Relaxed structures from a DFT study of CH3CH2I adsorbed on Ru(0001) precovered with 9.8 O per nm²

They can include metastable forms and reference structures, such as a clean host or a free molecule. Learned potentials proposed many of the starting structures, and made any amorphous part.

A slab (C2H5IO10Ru64), relaxed in rev-vdW-DF2 with the first 32 atoms held:
82
Lattice="10.8425 0 0 -5.4212 9.3898 0 0 0 25" pbc="T T F"
Ru 0 1.565 6
Ru 2.711 1.565 6
Ru 5.421 1.565 6
Ru 8.132 1.565 6
Ru -1.355 3.912 6
Ru 1.355 3.912 6
Ru 4.066 3.912 6
Ru 6.777 3.912 6
Ru -2.711 6.26 6
Ru 0 6.26 6
Ru 2.711 6.26 6
Ru 5.421 6.26 6
Ru -4.066 8.607 6
Ru -1.355 8.607 6
Ru 1.355 8.607 6
Ru 4.066 8.607 6
Ru 1.355 0.783 8.138
Ru 4.066 0.783 8.138
Ru 6.777 0.783 8.138
Ru 9.487 0.783 8.138
Ru 0 3.13 8.138
Ru 2.711 3.13 8.138
Ru 5.421 3.13 8.138
Ru 8.132 3.13 8.138
Ru -1.355 5.477 8.138
Ru 1.355 5.477 8.138
Ru 4.066 5.477 8.138
Ru 6.777 5.477 8.138
Ru -2.711 7.825 8.138
Ru 0 7.825 8.138
Ru 2.711 7.825 8.138
Ru 5.421 7.825 8.138
Ru -0.006 1.566 10.241
Ru 5.424 1.568 10.241
Ru -2.712 6.251 10.237
Ru -0.005 6.258 10.245
Ru 5.425 6.255 10.245
Ru 1.352 8.612 10.238
Ru 4.061 8.616 10.238
Ru 2.708 1.567 10.266
Ru 8.13 1.559 10.303
Ru -1.35 3.926 10.305
Ru 1.353 3.906 10.262
Ru 4.062 3.908 10.26
Ru 6.765 3.927 10.304
Ru 2.707 6.261 10.334
Ru -4.083 8.617 10.308
Ru -1.343 8.611 10.305
Ru 1.377 0.733 12.441
Ru 4.049 0.735 12.437
Ru 6.773 0.805 12.398
Ru 9.488 0.805 12.395
Ru -0.033 3.136 12.418
Ru 5.45 3.136 12.413
Ru 8.133 3.134 12.397
Ru -1.371 5.483 12.401
Ru 1.362 5.473 12.423
Ru 4.059 5.475 12.417
Ru 6.795 5.478 12.402
Ru 0.015 7.837 12.395
Ru 2.709 7.831 12.411
Ru 5.404 7.838 12.393
Ru -2.711 7.875 12.371
Ru 2.71 3.153 12.506
O -2.711 6.346 13.637
O -0.012 6.268 13.641
O 5.435 6.268 13.642
O 2.715 1.472 13.693
O -0.026 1.562 13.662
O 5.454 1.57 13.661
O 1.292 3.949 13.693
O 4.127 3.953 13.693
O 1.36 8.627 13.655
O 4.061 8.628 13.654
I 8.341 3.084 15.118
H 5.785 3.918 15.247
H 7.087 6.026 15.827
C 6.528 3.943 16.051
C 6.791 5.317 16.61
H 6.29 3.182 16.804
H 5.851 5.683 17.057
H 7.56 5.307 17.395

A slab (C2H5IO10Ru64), relaxed in rev-vdW-DF2 with the first 32 atoms held:
82
Lattice="10.8425 0 0 -5.4212 9.3898 0 0 0 25" pbc="T T F"
Ru 0 1.565 6
Ru 2.711 1.565 6
Ru 5.421 1.565 6
Ru 8.132 1.565 6
Ru -1.355 3.912 6
Ru 1.355 3.912 6
Ru 4.066 3.912 6
Ru 6.777 3.912 6
Ru -2.711 6.26 6
Ru 0 6.26 6
Ru 2.711 6.26 6
Ru 5.421 6.26 6
Ru -4.066 8.607 6
Ru -1.355 8.607 6
Ru 1.355 8.607 6
Ru 4.066 8.607 6
Ru 1.355 0.783 8.138
Ru 4.066 0.783 8.138
Ru 6.777 0.783 8.138
Ru 9.487 0.783 8.138
Ru 0 3.13 8.138
Ru 2.711 3.13 8.138
Ru 5.421 3.13 8.138
Ru 8.132 3.13 8.138
Ru -1.355 5.477 8.138
Ru 1.355 5.477 8.138
Ru 4.066 5.477 8.138
Ru 6.777 5.477 8.138
Ru -2.711 7.825 8.138
Ru 0 7.825 8.138
Ru 2.711 7.825 8.138
Ru 5.421 7.825 8.138
Ru -0.011 1.556 10.247
Ru 8.142 1.561 10.249
Ru 1.358 3.926 10.248
Ru 2.723 1.558 10.263
Ru 5.407 1.557 10.261
Ru -1.358 3.915 10.341
Ru 4.058 3.916 10.297
Ru 6.774 3.929 10.266
Ru 2.695 6.248 10.28
Ru -2.727 6.254 10.266
Ru 0.009 6.253 10.251
Ru 5.428 6.255 10.253
Ru -4.072 8.612 10.295
Ru -1.355 8.623 10.26
Ru 1.336 8.618 10.289
Ru 4.069 8.628 10.276
Ru 1.323 0.743 12.43
Ru 9.509 0.75 12.404
Ru 6.785 0.756 12.405
Ru -0.016 3.138 12.447
Ru 5.4 3.14 12.43
Ru 8.145 3.148 12.435
Ru 2.73 3.175 12.432
Ru -1.365 5.456 12.438
Ru 1.394 5.476 12.403
Ru 4.02 5.481 12.361
Ru -2.729 7.839 12.43
Ru 0.029 7.826 12.407
Ru 2.694 7.834 12.364
Ru 5.395 7.857 12.352
Ru 4.065 0.783 12.464
Ru 6.765 5.484 12.474
O 8.162 1.518 13.636
O 2.685 1.576 13.645
O 0.056 6.256 13.645
O 5.289 6.336 13.628
O -0.019 1.516 13.684
O 5.443 1.56 13.655
O 6.756 3.906 13.675
O 1.388 3.952 13.678
O -2.717 6.282 13.675
O -1.34 8.59 13.656
I 2.522 7.754 15.1
H 5.009 8.751 15.07
H 9.058 1.317 15.92
C 4.352 8.662 15.943
C 9.478 0.585 16.621
H 4.717 7.871 16.609
H -0.412 0.991 17.001
H 8.793 0.467 17.472

A slab (C2H5IO10Ru64), relaxed in rev-vdW-DF2 with the first 32 atoms held:
82
Lattice="10.8425 0 0 -5.4212 9.3898 0 0 0 25" pbc="T T F"
Ru 0 1.565 6
Ru 2.711 1.565 6
Ru 5.421 1.565 6
Ru 8.132 1.565 6
Ru -1.355 3.912 6
Ru 1.355 3.912 6
Ru 4.066 3.912 6
Ru 6.777 3.912 6
Ru -2.711 6.26 6
Ru 0 6.26 6
Ru 2.711 6.26 6
Ru 5.421 6.26 6
Ru -4.066 8.607 6
Ru -1.355 8.607 6
Ru 1.355 8.607 6
Ru 4.066 8.607 6
Ru 1.355 0.783 8.138
Ru 4.066 0.783 8.138
Ru 6.777 0.783 8.138
Ru 9.487 0.783 8.138
Ru 0 3.13 8.138
Ru 2.711 3.13 8.138
Ru 5.421 3.13 8.138
Ru 8.132 3.13 8.138
Ru -1.355 5.477 8.138
Ru 1.355 5.477 8.138
Ru 4.066 5.477 8.138
Ru 6.777 5.477 8.138
Ru -2.711 7.825 8.138
Ru 0 7.825 8.138
Ru 2.711 7.825 8.138
Ru 5.421 7.825 8.138
Ru -1.363 3.892 10.244
Ru 6.793 3.917 10.245
Ru 5.443 6.27 10.242
Ru -1.354 8.591 10.247
Ru -0.005 1.585 10.274
Ru 2.718 1.569 10.268
Ru 5.405 1.574 10.263
Ru 8.136 1.593 10.274
Ru 1.34 3.927 10.267
Ru 4.069 3.916 10.291
Ru -2.727 6.254 10.3
Ru 0.025 6.27 10.286
Ru 2.684 6.27 10.286
Ru -4.068 8.596 10.275
Ru 1.34 8.592 10.279
Ru 4.07 8.601 10.255
Ru 6.793 0.792 12.337
Ru 9.501 0.823 12.332
Ru -2.746 7.826 12.348
Ru 1.316 0.771 12.356
Ru 4.051 0.886 12.41
Ru -0.034 3.076 12.404
Ru 2.794 3.074 12.412
Ru 5.344 3.066 12.412
Ru 8.124 3.076 12.416
Ru -1.371 5.484 12.423
Ru 4.057 5.51 12.432
Ru 6.771 5.515 12.415
Ru 5.495 7.83 12.413
Ru 1.376 5.478 12.505
Ru -0.027 7.839 12.493
Ru 2.689 7.846 12.507
O 1.39 3.785 13.626
O 6.737 3.872 13.608
O -1.49 8.661 13.617
O 4.146 8.738 13.623
O -1.39 3.859 13.662
O 2.752 6.226 13.73
O -0.072 6.253 13.701
O 5.464 6.282 13.691
O 1.334 8.782 13.693
O 4.069 2.346 13.822
I 1.339 0.955 15.117
H -3.105 7.147 15.13
H 5.395 8.064 15.501
C -3.428 7.463 16.131
C -4.588 8.421 16.077
H -3.763 6.556 16.664
H -2.561 7.879 16.66
H -4.913 8.779 17.062

A slab (C2H5IO10Ru64), relaxed in rev-vdW-DF2 with the first 32 atoms held:
82
Lattice="10.8425 0 0 -5.4212 9.3898 0 0 0 25" pbc="T T F"
Ru 0 1.565 6
Ru 2.711 1.565 6
Ru 5.421 1.565 6
Ru 8.132 1.565 6
Ru -1.355 3.912 6
Ru 1.355 3.912 6
Ru 4.066 3.912 6
Ru 6.777 3.912 6
Ru -2.711 6.26 6
Ru 0 6.26 6
Ru 2.711 6.26 6
Ru 5.421 6.26 6
Ru -4.066 8.607 6
Ru -1.355 8.607 6
Ru 1.355 8.607 6
Ru 4.066 8.607 6
Ru 1.355 0.783 8.138
Ru 4.066 0.783 8.138
Ru 6.777 0.783 8.138
Ru 9.487 0.783 8.138
Ru 0 3.13 8.138
Ru 2.711 3.13 8.138
Ru 5.421 3.13 8.138
Ru 8.132 3.13 8.138
Ru -1.355 5.477 8.138
Ru 1.355 5.477 8.138
Ru 4.066 5.477 8.138
Ru 6.777 5.477 8.138
Ru -2.711 7.825 8.138
Ru 0 7.825 8.138
Ru 2.711 7.825 8.138
Ru 5.421 7.825 8.138
Ru 2.703 1.569 10.235
Ru 8.133 1.569 10.234
Ru 4.06 3.91 10.243
Ru 6.782 3.911 10.244
Ru -0.004 1.558 10.303
Ru 5.415 1.569 10.339
Ru -1.368 3.911 10.278
Ru 1.366 3.911 10.271
Ru -2.711 6.264 10.258
Ru -0.009 6.262 10.273
Ru 2.704 6.269 10.255
Ru 5.414 6.264 10.335
Ru -4.064 8.6 10.264
Ru -1.371 8.606 10.26
Ru 1.368 8.603 10.256
Ru 4.06 8.597 10.265
Ru 1.336 0.811 12.424
Ru 4.077 0.804 12.434
Ru 6.76 0.8 12.429
Ru 9.497 0.804 12.417
Ru 2.689 3.095 12.389
Ru 5.424 3.126 12.396
Ru 8.148 3.092 12.394
Ru 0.005 3.168 12.376
Ru -1.292 5.451 12.378
Ru 1.296 5.46 12.358
Ru 4.052 5.477 12.424
Ru 6.781 5.476 12.422
Ru 0.001 7.834 12.389
Ru 5.423 7.811 12.429
Ru -2.714 7.797 12.475
Ru 2.711 7.793 12.48
O 4.054 3.897 13.636
O 6.786 3.9 13.641
O 2.675 1.593 13.69
O 8.161 1.586 13.688
O -2.619 6.161 13.654
O 2.611 6.156 13.67
O -4.107 8.615 13.669
O -1.314 8.607 13.654
O 1.313 8.606 13.658
O 4.111 8.61 13.669
I -0.244 3.399 15.064
H 2.115 4.63 15.429
H 2.316 2.851 15.643
C 1.754 3.738 15.952
C 1.614 3.908 17.444
H 0.996 4.777 17.708
H 1.201 3.014 17.93
H 2.622 4.078 17.859

A slab (C2H5IO10Ru64), relaxed in rev-vdW-DF2 with the first 32 atoms held:
82
Lattice="10.8425 0 0 -5.4212 9.3898 0 0 0 25" pbc="T T F"
Ru 0 1.565 6
Ru 2.711 1.565 6
Ru 5.421 1.565 6
Ru 8.132 1.565 6
Ru -1.355 3.912 6
Ru 1.355 3.912 6
Ru 4.066 3.912 6
Ru 6.777 3.912 6
Ru -2.711 6.26 6
Ru 0 6.26 6
Ru 2.711 6.26 6
Ru 5.421 6.26 6
Ru -4.066 8.607 6
Ru -1.355 8.607 6
Ru 1.355 8.607 6
Ru 4.066 8.607 6
Ru 1.355 0.783 8.138
Ru 4.066 0.783 8.138
Ru 6.777 0.783 8.138
Ru 9.487 0.783 8.138
Ru 0 3.13 8.138
Ru 2.711 3.13 8.138
Ru 5.421 3.13 8.138
Ru 8.132 3.13 8.138
Ru -1.355 5.477 8.138
Ru 1.355 5.477 8.138
Ru 4.066 5.477 8.138
Ru 6.777 5.477 8.138
Ru -2.711 7.825 8.138
Ru 0 7.825 8.138
Ru 2.711 7.825 8.138
Ru 5.421 7.825 8.138
Ru 5.439 1.568 10.239
Ru 8.125 1.552 10.249
Ru 4.08 3.914 10.245
Ru -2.709 6.236 10.25
Ru 5.424 6.26 10.241
Ru -0.021 1.574 10.263
Ru 2.711 1.571 10.296
Ru -1.337 3.921 10.289
Ru 1.332 3.907 10.261
Ru 6.761 3.918 10.347
Ru 2.716 6.243 10.295
Ru -0.016 6.257 10.257
Ru -4.069 8.612 10.275
Ru -1.355 8.615 10.266
Ru 1.348 8.632 10.273
Ru 4.067 8.628 10.274
Ru 0.042 7.817 12.33
Ru 5.375 7.822 12.334
Ru 1.431 0.712 12.434
Ru 3.996 0.72 12.429
Ru 6.753 0.746 12.391
Ru 9.503 0.731 12.402
Ru 5.413 3.122 12.421
Ru 8.116 3.148 12.434
Ru 2.706 3.174 12.409
Ru 1.37 5.503 12.408
Ru 4.072 5.487 12.396
Ru 6.774 5.491 12.436
Ru 2.705 7.83 12.361
Ru -2.707 7.93 12.43
Ru 0.022 3.117 12.51
Ru -1.371 5.494 12.497
O 5.386 1.499 13.639
O 8.113 1.506 13.635
O 0.053 1.426 13.662
O -1.414 3.902 13.705
O 1.414 3.946 13.698
O 4.081 3.928 13.669
O -2.751 6.348 13.656
O 5.388 6.349 13.653
O 0.066 6.387 13.671
O 2.719 0.004 13.83
I 2.75 8.052 15.098
H 2.291 5.404 15.217
H 4.741 5.565 15.871
C 2.634 6.049 16.031
C 3.953 5.64 16.631
H 1.826 6.194 16.759
H 3.821 4.64 17.079
H 4.282 6.325 17.424
